First-principles data

At the r²SCAN level, rock-salt TiN (space group Fm-3m) (+0.5% uniaxial strain along [001]) shows a density of states within about 0.2 eV of the Fermi energy of 0.413 states/eV per atom, a mean carrier speed at the Fermi energy of 7.223 10⁵ m/s, an E(ε) − E(0) of 0.312 meV per atom and a uniaxial stress σ (positive in tension) of 2.536 GPa.
According to PET-MAD-S 1.6 (machine-learned potential), alpha-Ga$_{2}$O$_{3}$ (shear strain of +3% between the [0001] and [1$\bar{1}$00] directions) has an E(ε) − E(0) of 2.245 meV per atom and a shearing stress of 2.469 GPa.